Simulation summary

compound	space group	case	functional	result	measured
ZrCoAs	P63mc, no. 186	-	DFT-r2SCAN	mass density 8.01 g cm⁻³; crystal binding energy relative to isolated atoms 5.22 eV atom⁻¹; N(EF) 0.087 per eV per atom	-
Al2B3O6N	R3m, no. 160	-	DFT-r2SCAN	mass density 3.22 g cm⁻³; decomposition energy ΔEd (compound minus competing phases) 175 meV per atom; crystal binding energy relative to isolated atoms 6.50 eV atom⁻¹	-
LuCrO4	I41/amd, no. 141	-	DFT-r2SCAN	mass density 6.39 g cm⁻³; decomposition energy ΔEd (compound minus competing phases) -16 meV per atom; crystal binding energy relative to isolated atoms 5.99 eV atom⁻¹; N(EF) 0.44 per eV per atom	-
PtAu7In2	Cmmm	-	DFT-r2SCAN	mass density 16.79 g cm⁻³; decomposition energy ΔEd (compound minus competing phases) 35 meV per atom; crystal binding energy relative to isolated atoms 3.59 eV atom⁻¹; N(EF) 0.30 per eV per atom	-
Li3AsF6	P-1, no. 2	-	DFT-r2SCAN	mass density 3.06 g cm⁻³; decomposition energy ΔEd (compound minus competing phases) 45 meV per atom; crystal binding energy relative to isolated atoms 4.05 eV atom⁻¹	-
Ag2RuO2(AsO4)	P-1, no. 2	-	DFT-PBEsol	mass density 6.25 g cm⁻³	-
La2Hg3Cd	P6/mmm, no. 191	-	DFT-r2SCAN	mass density 10.30 g cm⁻³; crystal binding energy relative to isolated atoms 2.27 eV atom⁻¹; N(EF) 0.71 per eV per atom	-
Bi3Pt3O11	Pn-3, no. 201	-	DFT-r2SCAN	mass density 11.07 g cm⁻³; decomposition energy ΔEd (compound minus competing phases) -42 meV per atom; crystal binding energy relative to isolated atoms 4.24 eV atom⁻¹; N(EF) 0.35 per eV per atom	-
Na2NiPdF6	P21/c, no. 14	-	r2SCAN+U	mass density 4.54 g cm⁻³; decomposition energy ΔEd (compound minus competing phases) 22 meV per atom	-
thallium bismuth selenide	Fd-3m, no. 227	-	r2SCAN+rVV10	mass density 8.12 g cm⁻³; decomposition energy ΔEd (compound minus competing phases) 11 meV per atom; crystal binding energy relative to isolated atoms 3.07 eV atom⁻¹	-
GeBr4	I-43m	-	rev-vdW-DF2	mass density 3.26 g cm⁻³	-
YHfSn	Pnma, no. 62	-	DFT-r2SCAN	mass density 8.28 g cm⁻³; crystal binding energy relative to isolated atoms 5.12 eV atom⁻¹; N(EF) 0.62 per eV per atom	-
Sm2Pt2Cd	P4/mbm, no. 127	-	DFT-r2SCAN	mass density 11.66 g cm⁻³; decomposition energy ΔEd (compound minus competing phases) 10 meV per atom; N(EF) 0.69 per eV per atom	-
Mg2CoH5	Cmcm	-	DFT-r2SCAN	mass density 2.93 g cm⁻³; crystal binding energy relative to isolated atoms 2.77 eV atom⁻¹	Mg2CoH5 (P4/nmm): density = 2.882 g/cm³
LiH2PO4·H2O	P1, no. 1	-	r2SCAN+rVV10	mass density 2.10 g cm⁻³; decomposition energy ΔEd (compound minus competing phases) 35 meV per atom; crystal binding energy relative to isolated atoms 4.31 eV atom⁻¹	-
Pb2(C2O4)F2	C2/m, no. 12	-	r2SCAN+rVV10	mass density 6.21 g cm⁻³; crystal binding energy relative to isolated atoms 5.16 eV atom⁻¹	-
MnFeCo	P4/nmm, no. 129	-	DFT-r2SCAN	mass density 7.76 g cm⁻³; crystal binding energy relative to isolated atoms 4.20 eV atom⁻¹; N(EF) 0.59 per eV per atom	-
WMo	Fd-3m	-	DFT-r2SCAN	mass density 14.72 g cm⁻³; crystal binding energy relative to isolated atoms 6.80 eV atom⁻¹; N(EF) 0.51 per eV per atom	-
uranium diboride	P6/mmm, no. 191	non-spin-polarized	DFT-r2SCAN	mass density 13.08 g cm⁻³; crystal binding energy relative to isolated atoms 6.53 eV atom⁻¹; N(EF) 0.78 per eV per atom	UB2 (P6/mmm): cohesive energy = 430.3 kcal/mol (derived from formation enthalpy at 298 K); UB2 (hexagonal, P6/mmm): density = 12.7 g/cm³
MgMn3Te4	Pmma, no. 51	-	r2SCAN+rVV10	mass density 5.90 g cm⁻³; decomposition energy ΔEd (compound minus competing phases) 15 meV per atom; crystal binding energy relative to isolated atoms 3.44 eV atom⁻¹	-
Cs2NaCuCl6	Fm-3m, no. 225	-	DFT-r2SCAN	mass density 3.43 g cm⁻³; decomposition energy ΔEd (compound minus competing phases) 20 meV per atom; crystal binding energy relative to isolated atoms 3.00 eV atom⁻¹	-
CeThO4	P4/mmm, no. 123	-	DFT-r2SCAN	mass density 8.60 g cm⁻³; crystal binding energy relative to isolated atoms 7.49 eV atom⁻¹	-
CuFeCl6	R3, no. 146	-	r2SCAN+U	mass density 2.88 g cm⁻³; decomposition energy ΔEd (compound minus competing phases) 23 meV per atom	-
NaC9	Cmmm, no. 65	-	r2SCAN+rVV10	mass density 1.97 g cm⁻³; crystal binding energy relative to isolated atoms 7.02 eV atom⁻¹; N(EF) 0.202 per eV per atom	-